Calculations on LiCuAg3Zn4 in Imm2, No. 44 (+0.5% (010) biaxial strain) with GAM yield a volume of 16 Å³ per atom.
With SCAN, we obtain for Lu3O4I in P4/mmm, No. 123 a volume of 17 Å³ per atom.
Calculations on Cd4MgBeSe4Te2 in Pmm2, No. 25 (at p = 3 GPa) with MACE-MPA-0 (machine-learned potential) yield a volume of 28 Å³ per atom.
With GFN1-xTB (tight binding), we obtain for Ge9Sn in I-4, No. 82 (+1.6% (001) biaxial strain) a volume of 25 Å³ per atom.